Simulation summary

Crystal  Symmetry  Case  Method  Conduction band minimum below the vacuum level [eV]
MoWTe₄  Pmma, orthorhombic  two-dimensional crystal, 3L  vdW-DF  3.95